Task: estimate the r2SCAN result for CoSi$_{3}$P$_{3}$ (space group P2$_{1}$).
Answer: average volume of cobalt atoms by Bader partitioning 12.2 Å3, average volume of silicon atoms by Bader partitioning 10.6 Å3 and average volume of phosphorus atoms by Bader partitioning 21.1 Å3

Task: estimate the r2SCAN result for Sr2Zn5Ge3 (space group Ibam).
Answer: average volume of strontium atoms by Bader partitioning 18.8 Å3, average volume of zinc atoms by Bader partitioning 17.5 Å3 and average volume of germanium atoms by Bader partitioning 24.7 Å3

Q: What does r2SCAN+rVV10 give for cesium lead niobium bromide (Cs$_{2}$PbNb$_{6}$Br$_{18}$) (space group R$\bar{3}$)?
A: The average volume of cesium atoms by Bader partitioning is 36.5 Å3, the average volume of lead atoms by Bader partitioning is 25.1 Å3, the average volume of niobium atoms by Bader partitioning is 14.8 Å3 and the average volume of bromine atoms by Bader partitioning is 32.8 Å3.

Task: estimate the r2SCAN result for gallium sulfide (Ga$_{7}$S$_{10}$) (space group R32).
Answer: average volume of gallium atoms by Bader partitioning 12.7 Å3 and average volume of sulfur atoms by Bader partitioning 29.4 Å3

Task: estimate the r2SCAN result for Ag$_{8}$Te$_{2}$S (space group C2/m).
Answer: average volume of silver atoms by Bader partitioning 19.6 Å3, average volume of tellurium atoms by Bader partitioning 28.3 Å3 and average volume of sulfur atoms by Bader partitioning 21.7 Å3

Q: What does r2SCAN give for Ti4Nb4Pt (space group Fmmm)?
A: The average volume of titanium atoms by Bader partitioning is 12.3 Å3, the average volume of niobium atoms by Bader partitioning is 19.5 Å3 and the average volume of platinum atoms by Bader partitioning is 27.2 Å3.

Task: estimate the r2SCAN result for intermetallic Co$_{3}$Ni$_{12}$Rh (space group P4/mmm).
Answer: average volume of cobalt atoms by Bader partitioning 10.4 Å3, average volume of nickel atoms by Bader partitioning 10.7 Å3 and average volume of rhodium atoms by Bader partitioning 14.4 Å3

Q: What does r2SCAN give for calcium molybdenum nitride (Ca$_{3}$MoN$_{4}$) (space group Pmn2$_{1}$)?
A: The average volume of calcium atoms by Bader partitioning is 13.3 Å3, the average volume of molybdenum atoms by Bader partitioning is 12.2 Å3 and the average volume of nitrogen atoms by Bader partitioning is 19.6 Å3.

Q: What does r2SCAN+rVV10 give for Rb$_{4}$Sb$_{2}$S$_{5}$ (space group Cm)?
A: The average volume of rubidium atoms by Bader partitioning is 28.4 Å3, the average volume of antimony atoms by Bader partitioning is 32.2 Å3 and the average volume of sulfur atoms by Bader partitioning is 37.0 Å3.

Task: estimate the r2SCAN result for strontium phosphide (SrP$_{2}$) (space group P2$_{1}$/m).
Answer: average volume of strontium atoms by Bader partitioning 18.5 Å3 and average volume of phosphorus atoms by Bader partitioning 25.5 Å3

Q: What does r2SCAN give for cubic perovskite BaGeO$_{3}$?
A: The average volume of barium atoms by Bader partitioning is 19.2 Å3, the average volume of germanium atoms by Bader partitioning is 6.6 Å3 and the average volume of oxygen atoms by Bader partitioning is 11.4 Å3.

Task: estimate the r2SCAN+rVV10 result for Nb2NiSe6 (space group C2/m).
Answer: average volume of nickel atoms by Bader partitioning 13.3 Å3, average volume of niobium atoms by Bader partitioning 13.0 Å3 and average volume of selenium atoms by Bader partitioning 26.1 Å3

Q: What does r2SCAN give for intermetallic Mg$_{4}$AgIn$_{2}$ (space group Cmmm)?
A: The average volume of magnesium atoms by Bader partitioning is 8.4 Å3, the average volume of silver atoms by Bader partitioning is 42.3 Å3 and the average volume of indium atoms by Bader partitioning is 41.0 Å3.

Q: What does r2SCAN give for Ba6AgAu2 (space group Pnnm)?
A: The average volume of barium atoms by Bader partitioning is 47.6 Å3, the average volume of silver atoms by Bader partitioning is 53.9 Å3 and the average volume of gold atoms by Bader partitioning is 55.1 Å3.

Q: What does r2SCAN give for lanthanum yttrium magnesium sulfide (La$_{3}$Y$_{3}$MgS$_{8}$) (space group R$\bar{3}$m)?
A: The average volume of lanthanum atoms by Bader partitioning is 22.4 Å3, the average volume of yttrium atoms by Bader partitioning is 15.1 Å3, the average volume of magnesium atoms by Bader partitioning is 5.9 Å3 and the average volume of sulfur atoms by Bader partitioning is 30.4 Å3.

Q: What does r2SCAN give for intermetallic BaPtAuZn$_{2}$ (space group I4mm)?
A: The average volume of barium atoms by Bader partitioning is 25.2 Å3, the average volume of platinum atoms by Bader partitioning is 26.8 Å3, the average volume of gold atoms by Bader partitioning is 27.0 Å3 and the average volume of zinc atoms by Bader partitioning is 15.3 Å3.

Q: What does r2SCAN give for intermetallic ZrTi$_{5}$Ni$_{6}$ (space group Cmmm)?
A: The average volume of zirconium atoms by Bader partitioning is 14.5 Å3, the average volume of titanium atoms by Bader partitioning is 10.3 Å3 and the average volume of nickel atoms by Bader partitioning is 16.8 Å3.

Q: What does r2SCAN give for intermetallic SrCu$_{5}$ (space group F$\bar{4}$3m)?
A: The average volume of strontium atoms by Bader partitioning is 15.8 Å3 and the average volume of copper atoms by Bader partitioning is 15.2 Å3.

Task: estimate the r2SCAN result for intermetallic Y$_{3}$Mg$_{3}$Ir$_{2}$Cu (space group P$\bar{6}$2m).
Answer: average volume of yttrium atoms by Bader partitioning 16.3 Å3, average volume of magnesium atoms by Bader partitioning 7.5 Å3, average volume of iridium atoms by Bader partitioning 38.2 Å3 and average volume of copper atoms by Bader partitioning 37.6 Å3

Q: What does r2SCAN give for intermetallic Y$_{2}$Zn$_{3}$Al (space group Fmmm)?
A: The average volume of yttrium atoms by Bader partitioning is 16.6 Å3, the average volume of zinc atoms by Bader partitioning is 22.9 Å3 and the average volume of aluminum atoms by Bader partitioning is 20.2 Å3.

Q: What does r2SCAN give for intermetallic Zr$_{2}$Au$_{6}$Al (space group C2/m)?
A: The average volume of zirconium atoms by Bader partitioning is 13.0 Å3, the average volume of gold atoms by Bader partitioning is 21.4 Å3 and the average volume of aluminum atoms by Bader partitioning is 9.1 Å3.

Task: estimate the r2SCAN result for manganese iron tin nitride (MnFe$_{2}$SnN) (space group P4/mmm).
Answer: average volume of manganese atoms by Bader partitioning 10.8 Å3, average volume of iron atoms by Bader partitioning 11.3 Å3, average volume of tin atoms by Bader partitioning 20.5 Å3 and average volume of nitrogen atoms by Bader partitioning 9.5 Å3

Q: What does r2SCAN give for vanadium sulfide (V$_{5}$S$_{8}$) (space group P$\bar{1}$)?
A: The average volume of vanadium atoms by Bader partitioning is 9.3 Å3 and the average volume of sulfur atoms by Bader partitioning is 22.5 Å3.

Q: What does r2SCAN give for intermetallic Ba$_{8}$PtAu$_{2}$ (space group C2/m)?
A: The average volume of barium atoms by Bader partitioning is 47.5 Å3, the average volume of platinum atoms by Bader partitioning is 49.0 Å3 and the average volume of gold atoms by Bader partitioning is 54.2 Å3.

Task: estimate the r2SCAN result for intermetallic WPt$_{8}$ (space group I4/mmm).
Answer: average volume of tungsten atoms by Bader partitioning 12.0 Å3 and average volume of platinum atoms by Bader partitioning 15.7 Å3

Q: What does r2SCAN give for intermetallic Sr$_{3}$NiSn$_{3}$ (space group C2/m)?
A: The average volume of strontium atoms by Bader partitioning is 21.6 Å3, the average volume of nickel atoms by Bader partitioning is 22.2 Å3 and the average volume of tin atoms by Bader partitioning is 40.8 Å3.

Q: What does r2SCAN+rVV10 give for barium indium phosphide (Ba$_{3}$In$_{2}$P$_{4}$) (space group C2/c)?
A: The average volume of barium atoms by Bader partitioning is 28.5 Å3, the average volume of indium atoms by Bader partitioning is 21.4 Å3 and the average volume of phosphorus atoms by Bader partitioning is 35.2 Å3.

Q: What does r2SCAN+rVV10 give for C15H15N3O5 (space group P-1)?
A: The average volume of carbon atoms by Bader partitioning is 8.8 Å3, the average volume of hydrogen atoms by Bader partitioning is 5.2 Å3, the average volume of oxygen atoms by Bader partitioning is 17.0 Å3 and the average volume of nitrogen atoms by Bader partitioning is 13.6 Å3.

Q: What does r2SCAN give for intermetallic ZrTiPd$_{2}$ (space group P2$_{1}$/m)?
A: The average volume of zirconium atoms by Bader partitioning is 14.2 Å3, the average volume of titanium atoms by Bader partitioning is 11.4 Å3 and the average volume of palladium atoms by Bader partitioning is 21.2 Å3.

Q: What does r2SCAN+rVV10 give for Tl2BiAuCl6 (space group P1)?
A: The average volume of thallium atoms by Bader partitioning is 31.6 Å3, the average volume of bismuth atoms by Bader partitioning is 20.3 Å3, the average volume of gold atoms by Bader partitioning is 25.3 Å3 and the average volume of chlorine atoms by Bader partitioning is 30.2 Å3.

Q: What does r2SCAN give for intermetallic Y$_{3}$Au$_{2}$Al$_{7}$ (space group R$\bar{3}$m)?
A: The average volume of yttrium atoms by Bader partitioning is 16.8 Å3, the average volume of gold atoms by Bader partitioning is 28.8 Å3 and the average volume of aluminum atoms by Bader partitioning is 17.6 Å3.

Task: estimate the r2SCAN+U+rVV10 result for W$_{2}$O$_{2}$Te$_{3}$Se$_{4}$Cl$_{8}$ (space group Cc).
Answer: average volume of tungsten atoms by Bader partitioning 11.3 Å3, average volume of oxygen atoms by Bader partitioning 13.9 Å3, average volume of tellurium atoms by Bader partitioning 27.8 Å3, average volume of selenium atoms by Bader partitioning 30.9 Å3 and average volume of chlorine atoms by Bader partitioning 29.0 Å3